Calculated properties

At the r²SCAN level, the 36 Ga atoms in amorphous In-Ga-Zn oxide (In:Ga:Zn = 1:3:2) (defect-free, quenched sample 8) (remark: not checked against measurements; a learned potential made the glass) shows a standard deviation of the initial-state Ga 1s core-level shift across atoms of 0.22 eV, a minimum minus mean Ga 1s binding energy in the initial-state approximation of -0.32 eV and a largest positive deviation of the initial-state Ga 1s core-electron binding energy (CEBE) from its mean over the atoms of 0.61 eV.
At the PBEsol (partly with r²SCAN force constants) + T-matrix and Boltzmann transport level, C on O's site in alpha-Al2O3 (space group R-3c) (neutral, 2 unpaired electrons, 1e20 defects/cm³) (remark: the same calculation in r2SCAN missed its lab check; leaves out scattering by the defect's spin or reorientation) shows a κL (⊥ c, 300 K) of 33.9 W/(m·K) and a phonon thermal conductivity parallel to the c-axis at T = 300 K of 34.4 W/(m·K).
At the CCSD(T) with measured sublimation enthalpies level, the reaction W(C6H6)2(g) + 12 O3(g) → W(s) + C6H6(g) + 6 CO2(g) + 3 H2(g) + 12 O2(g) shows a 298 K reaction enthalpy of -46.12 eV.
According to r²SCAN, helium interstitial migration in titanium carbide (TiC) (space group Fm-3m) (in its stable configuration He displaces C and occupies its site, at the highest-energy transition state for 3D diffusion, He coordinated by 2 Ti and 2 C) has a Bader charge on He of -0.10 e and a He Bader volume of 3.2 Å3.
At the HSE level, an H-decorated O vacancy near the Al2O3 interface on the As-terminated GaAs(001) surface (1.8 Å deep in a-Al2O3 from interface 1 (top As-terminated (001) surface of GaAs)) (remark: one site in one model; its depth differs with its charge) shows a net spin magnetic moment in charge state 0 of 1 μB, a closest-neighbor bond length of the H atom, to Al, charge state 0 of 1.833 Å, an IAO charge of the H atom, charge state 0 of -0.23 e and a highest Hirshfeld atomic spin density, on Al, q = 0 of 0.27 μB.
According to transition-state theory on PBEsol with r²SCAN+rVV10's prefactor, an adsorbed V monomer on the p(2×2) buckled-dimer phase of clean Si(100) (remark: the same calculation in r2SCAN+rVV10 missed its lab check on barriers; the adatom is metastable, as it's lower once it enters or rearranges the surface; it lies within the top layers, so is no ordinary adatom; assumes that the spin changes freely along the path; functionals disagree on its spin) has a per-path rate constant for hopping in the lowest-barrier direction at 25 °C of 4.1e-17 s⁻¹, a per-path rate constant for hopping in the lowest-barrier direction at 100 °C of 3.5e-11 s⁻¹, a per-path rate constant for hopping in the lowest-barrier direction at 250 °C of 0.00021 s⁻¹ and a per-path rate constant for hopping in the lowest-barrier direction at 400 °C of 1.2 s⁻¹.
At the transition-state theory on PBEsol with r²SCAN+rVV10's prefactor level, an adsorbed Ta monomer on compressively strained Pt(111) (1.5%, biaxial) (remark: not checked against measurements) shows a per-path rate constant for hopping in the lowest-barrier direction at 25 °C of 3.2e+09 s⁻¹, a per-path rate constant for hopping in the lowest-barrier direction at 100 °C of 1.3e+10 s⁻¹, a per-path rate constant for hopping in the lowest-barrier direction at 250 °C of 6.2e+10 s⁻¹ and a per-path rate constant for hopping in the lowest-barrier direction at 400 °C of 1.5e+11 s⁻¹.
According to RPBE//r²SCAN+rVV10, the reaction 1/2 F2(g) → F(surface) on initially unpassivated GaAs(110) with fluorine adsorbed to an areal density of 1.5 atoms/nm² (surface unit cell of 1.35 nm²) (remark: r2SCAN+rVV10 missed its lab check on metals; a rebuilt layer, which a real surface needn't reach) has an average reaction energy from zero to this coverage of -2.85 eV.
According to DD-r²SCAN, cadmium substituting for titanium (Cd_Ti) in antiferrodistortive STO (total magnetic moment 0 μB for q = 0 and 1 μB for q = -1) (remark: one charge is never the lowest (negative U); depends on the cell's size; may include a distortion of the host itself; from an extrapolated curve; such barriers missed their lab check, and real ones can be far lower) has a ΔEb for electron capture, q = 0 (classical, from potential energy curves along the configuration coordinate) of 0.17 eV, a Marcus barrier for electron capture in charge state 0 of 0.06 eV, a classical hole capture barrier at charge -1 from the configuration coordinate diagram of 0.28 eV and an Eb (Marcus), hole capture, q = -1 of 0.32 eV.
According to rev-vdW-DF2, the band of the bend of CH bonded to two C and Ru (the 7th highest in wavenumber of 7 such; one mode per cell) at the reacting site after the step C5H5* → C5H4* + H* (earlier: Cp is adsorbed alone) on bare Ru(0001) (1.0 nm² cell) (remark: not checked against measurements; the product may have lower forms) has an out-of-plane IR intensity per cell of 0.0 km/mol.
At the RPBE on r²SCAN geometries level, potassium diffusing by the vacancy mechanism in rhodium aluminide (RhAl) (space group Pm-3m) (at an Al lattice site with a paired Al vacancy, rich limits bounded by the pure elements or by spontaneously forming vacancies, no competing compounds included) (remark: the same calculation in r2SCAN missed its lab check; an upper bound; diffusion in real samples may be far faster) shows an Ea for diffusion, equilibrium cv, Rh-rich of 1.79 eV and an Ea for diffusion, equilibrium cv, Al-rich of 3.38 eV.
According to G0W0@ωB97X-D3(BJ)//ωB97X-D3(BJ), gaseous AsHMe (name: hydrido(methyl)arsenic) (remark: not checked against measurements) has a binding energy of the occupied level numbered 7 from the HOMO, degenerate sets counted once of 14.8 eV, a binding energy of the occupied level numbered 8 from the HOMO, degenerate sets counted once of 18.3 eV, a binding energy of the occupied level numbered 9 from the HOMO, degenerate sets counted once of 19.2 eV and a binding energy of the occupied level numbered 10 from the HOMO, degenerate sets counted once of 23.1 eV.